DFT results

With LDA, we obtain for La-doped monoclinic Hf0.5Zr0.5O2 (P21/c) with La on 6.25% of cation sites and charge-compensating vacancies on 1.56% of O sites (in-plane lattice fixed to the polar phase's (001) plane at +2% biaxial strain, most stable orientation of this phase, one Hf15Zr15La2O63 special quasirandom structure) (remark: not checked against measurements) an εr^S (static, mean) of 19.3, a clamped out-of-plane static permittivity, with the long and twofold axes both in the film plane of 22.1, a one third of the trace of the optical dielectric tensor of 5.09, a smallest principal value of εr^S (static) of 16.3, an intermediate principal clamped static permittivity ε^S of 19.4 and a highest principal static k value at fixed strain of 22.2.

Calculations on the gas-phase reaction CH2CCHC(CH2)OH → CH2CCHC(CH2)O + H with CCSD(T)//PBE0-D3(BJ) (remark: not checked against measurements) yield an enthalpy change for the reaction at 298 K of 355.1 kJ mol⁻¹.

With r2SCAN+rVV10, we obtain for HfCl4 adsorbed on amorphous Al2O3 film surface with an areal OH density of 7.2/nm² (lateral cell area: 1.11 nm²) (remark: includes a surface proton's move; one patch of a glass that a learned potential made; the slab has a lower form) a d(Hf_ads–O_surf), shortest of 2.19 angstrom, a d(Cl_ads–Al_surf), shortest of 2.37 angstrom, a d(Cl_ads–H_surf), shortest of 2.22 angstrom, a largest Hf-Cl bond stretch on adsorption of 13 % and a net QTAIM (Bader) charge of the adsorbed species of -0.18 e.

Calculations on the hcp Ti(0001) / C54 TiSi2(001) junction (listed from the bottom up, matched at 19:7 surface cells, strained by up to 0.9%, each crystal's close-packed rows turned from the last one's by 11°, with a the shortest axis and c the longest) with r2SCAN + Landauer transport (remark: this method missed its lab check on sharp joins of pure metals; an idealized interface; may not be converged) yield a specific resistance of 3.82 fΩ m², a mean reflection coefficient for electrons arriving from the bottom Ti layer of 73.4 %, a mean electron reflection probability for incidence from the upper TiSi2 of 65.5 % and a ballistic Landauer conductance per unit area of 0.1818 ×10¹⁵ S/m².

With HSE06 on r2SCAN geometries, we obtain for a Zn atom (bonded to 4 O at 1.98 to 2.00 Å) in a-InGaZnO4 cooled at a rate of 3 × 10¹² K/s (defect-free quenched configuration #7) (remark: such values missed their lab check; a learned potential made the glass) a ⁶⁷Zn NQCC (C_Q) of -14.0 MHz.

Calculations on the Ru(2,4-pentanedionate)2 surface species on (0001)-oriented ruthenium (acac: acetylacetonate) with rev-vdW-DF2 yield a shortest Ru(adsorbate)–Ru(surface) bond length of 2.51 angstrom, a nearest surface Ru distance from adsorbate C of 2.19 angstrom, a nearest surface Ru distance from adsorbate O of 2.07 angstrom, a longest C-C bond length in the adsorbate of 1.52 angstrom, a d_max(Ru-O) within the adsorbate of 2.08 angstrom and a d_max(C-O) within the adsorbate of 1.43 angstrom.

With HSE06 on r2SCAN geometries, we obtain for a Ga atom (bonded to 5 O at 1.84 to 2.32 Å) in In-Ga-Zn oxide (amorphous, 4:2:3 metal atomic ratio) (defect-free quenched configuration #1) (remark: such values missed their lab check; a learned potential made the glass) a ⁷¹Ga C_Q of -18.9 MHz.

With DD-r2SCAN, we obtain for a native phosphorus interstitial (P_{i}) in GaP (lowest-energy configuration for each charge state) (remark: not checked against measurements) a lowest principal elastic dipole moment at charge 0 (positive sign: defect expands the lattice) of 5.5 eV, an intermediate eigenvalue of the elastic dipole tensor in charge state 0 (positive for lattice expansion) of 9.5 eV and a largest principal value of the elastic dipole tensor in charge state 0 (positive for lattice expansion) of 22.6 eV.

With rev-vdW-DF2//r2SCAN+rVV10, we obtain for CF3COOH on a-SiO2 with 2.1 Me3SiO and 2.1 OH per nm² (adsorbed without dissociation, 0.69/nm²) (remark: not checked against measurements; one small patch, and a learned potential made the glass; the surface is metastable, as it has a lower form; at best metastable, as a reacted form is lower in r2SCAN+rVV10) an Ead (negative values indicate attraction to the surface) of -0.71 eV.

Calculations on AlN (wurtzite), Gd content 25% of cation sites (zero stress, one Al36Gd12N48 special quasirandom structure (SQS), single-domain) with PBEsol (remark: the same calculation in r2SCAN+rVV10 missed its lab check) yield a piezoelectric modulus d33 of 12.4 pm/V, a piezoelectric modulus d31 of -5.5 pm/V, a piezoelectric modulus d15 of -5.9 pm/V and an effective piezoelectric coefficient d33,f of a clamped film along c of 7.32 pm/V.

Calculations on the gas-phase dissociative ionization e⁻ + InMe2(dmae) → InMe(dmae)⁺ + CH3 + 2 e⁻ (dmae: 2-dimethylaminoethoxo) with r2SCAN-D4//ωB97X-D3(BJ) (remark: not checked against measurements) yield a thermodynamic energy threshold E_thr at 0 K of 8.01 eV.

Calculations on Re at the Σ5 (001) twist boundary in body-centred cubic Mo (solute coverage of one atom per 0.99 nm²) with r2SCAN (remark: only its sign was checked against measurements) yield a solute-induced change in the work of separation per solute atom in the Rice-Wang model, lowest-energy site on either fracture surface (negative = embrittling) of 0.26 eV and a solute-induced change in work of separation, with the solute at its most stable site on either fracture surface of 0.04 J/m².

With rev-vdW-DF2, we obtain for C2H4(ads) on Zn-precovered Ir(111) with an Zn areal density of 9.7 × 10^14 cm⁻² (simulation cell of 1.03 nm² in the surface plane) (remark: this method missed its lab check on clean surfaces) an adsorption energy, with more negative values meaning stronger binding of -1.02 eV and an E_ads − E_ads(clean surface), positive if weaker of 0.37 eV.

Calculations on the reaction Ru(C5H5)* + H2 → RuH* + CpH on hydroxylated monoclinic ZrO2(-111), with 4.5 bridging OH per nm², carrying the product of O-H* + RuCp2 → O-Ru(C5H5)* + CpH (1.33 nm² cell) with r2SCAN+rVV10 (remark: the precursor's own reaction is doubtful) yield a QTAIM charge of the reacting Ru atom at the transition state of 1.09 e.

Calculations on iron at the silicon position (Fe_{Si}) in 4H-SiC (4H polytype, charge +2, spin 1, on the hexagonal site of Si, about C3v symmetry, nucleus: Fe with 4 C at 1.91 Å, part of the defect and with the most spin) with r2SCAN on HSE06 geometries (remark: may be spin-contaminated) yield a net unpaired spin inside the atomic Voronoi polyhedron of 2.311 electrons.

Calculations on the encounter complex for gas-phase conversion of RuF5 and SiH2Cl2 into RuHF4 and SiHCl2F by ligand exchange (quartet PES) with ωB97M-V//ωB97X-D3(BJ) (remark: not checked against measurements) yield a ΔH(298 K) relative to separated reactants of -85.7 kJ mol⁻¹.

With r2SCAN ΔSCF, we obtain for an O atom (neighbours Zn at 2.04 Å (which has 4 O), In at 2.06 Å (4 O), In at 2.13 Å (4 O); 1.87 Å from the defect) at an O vacancy (charge +2; the missing O was bonded to 4 In; nearest metals In at 2.1 Å, In at 2.2 Å, In at 2.4 Å, In at 2.8 Å and Zn at 3.0 Å) in amorphous indium-zinc oxide (1:2 In:Zn) (remark: not checked against measurements; a learned potential made the glass; includes a lasting rearrangement of the glass; without the cell's charged background, about 0.2 eV higher per unit of positive charge) an O 1s binding energy relative to the average for oxygen in the defect-free film of 0.43 eV.

Calculations on the reaction C4H9S* + H2 → BuSH + H* at a full inhibitor layer of butanethiol (bound by BuSH → C4H9S* + ½ H2; 5.6 per nm²) on bare TiN(100) surface (lateral cell area: 1.78 nm²) with rev-vdW-DF2//r2SCAN+rVV10 (remark: r2SCAN+rVV10 missed its lab check on layers' densities and losses) yield a reaction energy before product desorption, relative to the separated reactants of 0.62 eV, a ΔE, separated reactants → separated products of 1.36 eV and a desorption energy E_des of the gas-phase product of 0.74 eV.

Calculations on gaseous SiMe2(NMe2)2 (name: bis(dimethylamino)dimethylsilane) with CCSD(T)//ωB97X-D3(BJ) (remark: not checked against measurements) yield an ionisation energy (vertical) of 8.07 eV and an adiabatic ionization energy of 7.35 eV.

Calculations on dissociation of adsorbed HCN into CN* and H* on Al-terminated Al3Ta(110) with harmonic transition-state theory on optB88-vdW//rev-vdW-DF2 (remark: the same calculation in rev-vdW-DF2 missed its lab check on barriers) yield a log10(kf/s⁻¹) at 200 °C of 2.6, a log10(kf/s⁻¹) at 300 °C of 4.5, a log10(kf/s⁻¹) at 400 °C of 5.9, a log10 of the backward rate constant in site⁻¹ s⁻¹ at 300 °C and unit coverages of 7.2 and a log10 of the reaction probability per gas-surface collision at 300 °C of -1.4.

Calculations on the reaction [Ir(NH3)5(H2O)]³⁺ + NH3 ⇌ [Ir(NH3)6]³⁺ + H2O in aqueous solution with DLPNO-CCSD(T)/CBS//B3LYP-D4 plus ωB97M-V/SMD solvation with no outer waters (remark: the same calculation in ωB97M-V/SMD missed its lab check; the method's mean absolute error on like measurements is 9.5 log units) yield a lg K for complex formation at 25 °C of 12.0.

With PBEsol, we obtain for substitutional Ru on the Cu site at the 1/2⟨110⟩ edge dislocation in Cu [Fm-3m] (b = 1/2⟨110⟩, line direction ⟨112⟩, slip plane (111), defect spacing of 8.7 Å along the line) (remark: the same calculation in r2SCAN missed its lab check) a binding energy to the dislocation (positive = attractive) of 0.06 eV.

With HSE06-D3//r2SCAN+rVV10, we obtain for Cl2 on the 2×1 Si(100) surface, each dimer half OH- and half H-terminated, with the OH ends all on one side of the row (adsorbed without dissociation, 0.85/nm²) (remark: not checked against measurements; at best metastable, as a reacted form is lower in r2SCAN+rVV10) an Ead (negative values indicate attraction to the surface) of -0.35 eV.

Calculations on hexagonal ZnO (P63mc) with Y substituting for 6.25% of the Zn atoms (2.6×10²¹ cm⁻³) (periodic neutral impurities, r2SCAN lattice of the undoped host, spin-orbit coupling neglected) with HSE06 on r2SCAN geometries (remark: this method missed its lab check) yield a shift of the absorption onset to higher energy on filling the rigid bands of the undoped host with as many electrons of 1.999 eV, a m*e,opt of the undoped host in the RBA at matched carrier density of 0.550 mₑ and an unscreened ħω_p (undoped host, rigid bands, same electron concentration) of 2.57 eV.